Calculated properties

PBEsol on r²SCAN geometries predicts that Mg on Zr's site in amorphous Ni50Zr50 (mean over sites) (remark: not checked against measurements; a learned potential made the glass; only 2 sites gave a value) has a substitution energy relative to bulk Mg and bulk Zr of 0.39 eV.
DFT (r2SCAN) predicts that the 10 O atoms (those within 4 Å of the defect) at an O vacancy (charge 0; the missing O was bonded to 4 In; nearest metals In at 1.4 Å, In at 2.1 Å, In at 2.2 Å, In at 2.5 Å and In at 3.8 Å) in amorphous indium gallium zinc oxide with an atomic ratio of In:Ga:Zn = 10:1:1 (remark: not checked against measurements; a learned potential made the glass; it may ionize in a larger cell) has a mean initial-state O 1s core-level shift (CLS) in binding energy vs. the same atoms without the defect of 0.00 eV.
PBEsol ΔSCF on HSE06 geometries gives a Si atom (bonded to 4 O at 1.58 to 1.68 Å; 3.3 Å from the defect's centre; 0.3 Å into the amorphous SiO2 from the interface) at an O vacancy (charge +2; 3.2 Å into the amorphous SiO2 from the interface) in a stack of amorphous SiO₂ film on amorphous InGaZnO₄ (remark: atoms' shifts narrowly missed their lab check; one small model of the interface; includes a wider rearrangement of the stack; atoms move off their sites; the frozen core made Si's shifts 12% too large in test molecules) a Si 2p binding energy shift relative to the average inside the defect-free amorphous SiO₂ of -0.04 eV, a Si 2p core-level shift in the initial-state approximation, relative to the average for atoms inside the amorphous SiO₂ in the absence of the defect of 0.47 eV and a total minus initial-state Si 2p BE shift, both measured from the mean line inside the amorphous SiO₂ with the defect absent of -0.51 eV.
harmonic transition-state theory on r²SCAN+rVV10//rev-vdW-DF2 predicts that CHCCHCH(O)CC* dissociation into CHCCHCHO* and C2* on Rh(100) (remark: the same calculation in rev-vdW-DF2 missed its lab check on barriers; the saddle has no imaginary mode on a rigid slab) has a log10 of the rate constant of the forward reaction in s⁻¹ at 200 °C of 3.5, a log10 of the rate constant of the forward reaction in s⁻¹ at 300 °C of 5.3, a log10 of the rate constant of the forward reaction in s⁻¹ at 400 °C of 6.6 and a log10 of the backward rate constant in site⁻¹ s⁻¹ at 300 °C and unit coverages of 3.7.
optB88-vdW on rev-vdW-DF2 geometries predicts that an ordered monolayer of the thiol C12H23F3S (R-SH → RS* + ½ H2, R = 12,12,12-trifluorododecyl) on bare Pt(111) (3.75 molecules per nm², 1 per cell) (remark: not checked against measurements; noisy by about 0.05 eV) has a substrate workfunction (WF) before SAM deposition of 5.98 eV.
hybrid DFT (HSE06) gives a C dopant on an O site paired with a F dopant on an O site in o-HfO₂ in Pca2₁ (charge 0, spin 1/2, on the O site with 3 Hf at a mean 2.10 Å and the O site with 4 Hf at a mean 2.18 Å, about C1 symmetry, nucleus: O with 4 Hf at 2.12 to 2.25 Å, 2.56 Å from the atom with the most spin) (remark: this charge is never the stable one; the electron may be partly the host's own) a Np↑ − Np↓ in the atom's PAW sphere of 0.044 electrons.
RPBE//rev-vdW-DF2 gives the reaction TiCpCl3* → TiCpCl2* + Cl* on Al-terminated γ-TiAl(110) precovered with 6.6 H per nm² (1.37 nm² cell) (remark: the layer rearranges into a lower form than its reference; counts from the reactant's rearranged layer; the top may be too high, as its layer is in a higher form than the reactant's) an activation barrier relative to the adsorbed reactant of 0.14 eV.
DFT (r2SCAN) predicts that Rh migration by the vacancy mechanism in TiC in Fm-3m (on Ti's site, paired with a vacancy of Ti) (remark: not checked against measurements) has a binding energy of the solute–vacancy pair (positive values mean binding) of 0.87 eV.
DFT (r2SCAN) predicts that a Ga atom (with a share of the trapped electrons; neighbours O at 1.85, 1.85 and 1.94 Å; nearest metal Ga at 2.46 Å; 1.43 Å from the defect) at an O vacancy with one H 2.2 Å away (charge -1; as H on metal; the missing O was bonded to 2 Ga and 2 Zn; the metals nearest to the vacant site are Ga at 1.4 Å, Ga at 1.6 Å, Zn at 2.1 Å, Zn at 2.6 Å and Zn at 2.7 Å) in amorphous Ga-Zn oxide (Ga:Zn = 1:1) (remark: such values missed their lab check; a learned potential made the glass; metals trap two of the electrons; the sign means little, as η is near 1) has a ⁷¹Ga NMR quadrupolar coupling parameter C_Q of 16.2 MHz and an electric field gradient asymmetry parameter of 0.84.
r²SCAN+rVV10 gives the band of the bend of NH bonded to C and two Co (mixed with the bend of CH bonded to two C; the highest in wavenumber of 3 such; one mode per cell) at the reacting site after the step aniline → NHPh* + H* (aniline dissociates at a bond to H) on bare (0001)-oriented Co (A_cell = 0.8 nm²) (remark: such values missed their lab check in r2SCAN+rVV10; the product may have lower forms) a harmonic vibrational wavenumber ν̃ of 1155 cm-1.
PBEsol ΔSCF on r²SCAN geometries predicts that a K dopant on a Sn site paired with interstitial H in α-SnO (charge 0, atom: O with 1 H at 0.98 Å, 3 Sn at 2.28 to 2.39 Å and 1 K at 2.79 Å, 1.0 Å from the defect) (remark: such values missed their lab check) has an O 1s core-electron binding energy shift (ΔCEBE) relative to the pristine lattice of 1.27 eV.
DD-PBE0 on HSE06 geometries predicts that Mg on Si's site next to interstitial Li in α-quartz SiO2 in P3221 (charge 0, spin 1/2, about C1 symmetry, nucleus: Si with 4 O at 1.60 to 1.63 Å, 3.73 Å from the atom with the most spin) has a Voronoi spin population of the atom of 0.000 electrons.
binary-encounter-Bethe (BEB) theory on G0W0 levels//ωB97X-D3(BJ) gives gaseous Al(CF3) (name: (trifluoromethyl)aluminium) (remark: not checked against measurements) an E(σ_max) for electron-impact ionization of 92 eV.
DFT (PBEsol) gives the band of the rock of CH3 bonded to Si (the highest in wavenumber of 3 such; one mode per cell) at the reacting site after the step O-H* + O-SiMe2(NMe2)* → (O)2SiMe2* + HNMe2 (earlier: SiMe2(NMe2)2 binds at O-H and loses NMe2 as HNMe2) on hydroxylated α-Al₂O₃(0001) slab bearing 15.3 bridging OH per square nanometer of surface (A_cell = 1.4 nm²) (remark: not checked against measurements; the product may have lower forms; rough, from few k-points) an IR intensity per cell summed over both in-plane directions of 10 km/mol.
hybrid DFT (HSE06) predicts that an Y dopant on an Al site paired with a native N interstitial in wurtzite AlN (charge 0, spin 1/2, about Cs symmetry, nucleus: N with 1 N at 1.34 Å, 2 Al at 1.79 to 1.91 Å and 1 Y at 2.29 Å, part of the defect and with the most spin, mean of 2 alike) has a Np↑ − Np↓ in the atom's PAW sphere of 0.260 electrons.
transition-state theory with Eckart tunneling on PBE0-D3(BJ)//ωB97X-D3(BJ) gives the gas-phase conversion of SiH₂I₂ to SiHCl₂SiHI₂ via silylation by SiH₂Cl₂ with release of H₂ (remark: not checked against measurements) a log₁₀ of the rate coefficient in cm³ molecule⁻¹ s⁻¹ at 100 °C in the high-pressure limit of -46.7, a log₁₀ of the rate coefficient in cm³ molecule⁻¹ s⁻¹ at 200 °C in the high-pressure limit of -40.1, a log₁₀ of the rate coefficient in cm³ molecule⁻¹ s⁻¹ at 300 °C in the high-pressure limit of -35.6 and a log₁₀ of the rate coefficient in cm³ molecule⁻¹ s⁻¹ at 400 °C in the high-pressure limit of -32.5.